{"compound": "loss of neutral SiH3 on electron ionization of gas-phase As(SiH3) to leave As⁺ and 2 free electrons", "method": "ωB97M-V//ωB97X-D3(BJ)", "remark": "not checked against measurements; an atom's spin-orbit lowering may be too small", "thermochemical threshold energy at 0 K [eV]": 12.09}